First-principles data

With DFT-r2SCAN, we obtain for diamond(001) covered by ZrW2 an interfacial energy γ of 3.72 J/m2.